* ordered In₀.₆Ga₀.₄Te (C2/m, #12): MACE-MPA-0 (machine-learned potential) volume per atom 29.0 Å3/atom
* Ca2 Pt3 Zn1 (R3̄m, #166), neutral Nᵢ center, supercell size: 24 atoms, reference: pure elements: r2SCAN ΔEf 1.78 eV
* NaCl-type hafnium monocarbide, Pd_{Hf} center, 6.25% Pd doping: PBEsol electronic DOS in a window of about ±0.4 eV centered on the Fermi energy 0.164 states/eV per atom
* ordered Mg₀.₇₅Cd₀.₂₅Se (P4̄3m, #215), Sb_{Se} center, substitution level 1/16: optB88-vdW total spin moment per cell 0.998 Bohr magnetons, maximum atom-resolved spin moment 0.222 Bohr magnetons